Calculated properties

Compound; Space group; Case; Functional; Result
tetragonal RuCo3Al4; P4/mmm; (1 1 0) face, 6.1 Å thick film; PBEsol; E_surf 2.46 J m⁻²
Sn2CGe; P3m1; Bi substituting for Ge, 1 in 9; PET-OMat-S (machine-learned potential); substitutional energy 1.04 eV
orthorhombic RuWO5; Amm2; point defect F_O (next to 2 Ru and 1 W), F doping level: 20%; r2SCAN; average DOS within approximately ±0.4 eV of the Fermi level 0.324 states/eV per atom
orthorhombic CeLaAl2Si2; Imm2; (0 1 0) face, 4.3 Å thick film; PBEsol; magnetization M 0.24 Bohr magnetons per atom